DFT results

hcp aluminum (P6$_{3}$/mmc), started as hcp; DFT-PBE; density of states within about 0.2 eV of the Fermi level 0.430 states/eV per atom; mean Fermi velocity 14.72 10⁵ m/s; shear modulus (Hill average) 19.93 GPa; Young's modulus (Hill average) 54.93 GPa; energy relative to the fcc structure 32.07 meV/atom [experimental value: Al (Fm-3m): shear modulus = 26 GPa (bulk), Young's modulus = 69 GPa (293 K)]
MoSeTe, two-dimensional crystal, +1% biaxial strain in its plane; PET-MAD-S 1.6 (machine-learned potential) (remark: without LO-TO splitting); top optical phonon 311 cm⁻¹
zinc metasilicate ilmenite; DFT-PBEsol; calculated band gap 3.5 eV
indium aluminum arsenide In$_{5}$AlAs$_{6}$ (Cm), -3% uniaxial strain along [100]; revPBE+D3(BJ) (remark: doubtful: the gap is so narrow that the bands may be crossed or inverted); calculated band gap 0.1 eV
tantalum niobium carbide TaNbC$_{2}$ (P4/mmm), +1.5% uniaxial strain along [110], other dimensions held; PET-OMat-S (machine-learned potential) (remark: without LO-TO splitting); top optical phonon 567 cm⁻¹
WMoSTe$_{3}$ (Pmc2$_{1}$), +3% biaxial strain in the (001) plane, other dimensions held; vdW-DF-cx; hole mass (harmonic mean over directions) 1.206 m_e
magnesium iron boride Mg$_{3}$FeB$_{8}$ (Cmmm), +0.5% biaxial strain in the (001) plane; DFT-PBE; volume 9 Å³ per atom
copper aluminum titanium oxide CuAlTi$_{2}$O$_{6}$ (R3), +2.4% biaxial strain in the (0001) plane, other dimensions held; DFT-r2SCAN; lowest optical phonon at the zone centre (negative if imaginary) 67.06 cm⁻¹
TiNbCo$_{4}$ intermetallic (Pmma), +1.6% biaxial strain in the (010) plane; PET-OMat-S (machine-learned potential); energy relative to the unstrained cell 7.027 meV/atom; mean in-plane stress, positive in tension 5.367 GPa
indium aluminum arsenide In$_{2}$AlAs$_{3}$ (P3m1); DFT-r2SCAN; bulk modulus 63 GPa
Co$_{2}$SSe (C222), on the lattice of Fe2SSe; DFT-PBEsol; net moment 0.0 μB per atom
cobalt chromium nickel oxide Co$_{2}$Cr$_{3}$NiO$_{8}$ (R$\bar{3}$m); PBE+U; net moment 0.3 μB per atom